Computed values

CuGe2Ir (Pnnm) by optB88-vdW -> density of states within about 0.2 eV of the Fermi level 0.364 states/eV per atom
LaIn3 (Pm-3m), (111) surface, 10.9 Å film by PBEsol+D3(BJ) -> density of states within about 0.2 eV of the Fermi level 0.545 states/eV per atom
hcp zinc (0001) surface, slab thickness = 11.6 Å by revPBE -> density of states within about 0.2 eV of the Fermi level 0.190 states/eV per atom
AuCuSn2 (10-10) surface (P-3m1), slab thickness = 11.2 Å by DFT (PBE) -> density of states within about 0.2 eV of the Fermi level 0.468 states/eV per atom